Compound & Symmetry & Method & Remark & Energy relative to the Ama2 structure [meV/atom] \\
\hline
CrBrI$_2$ & Amm2 & HSE06 & not the ground state; doubtful: it includes the strain energy of another functional's geometry & -2.52 \\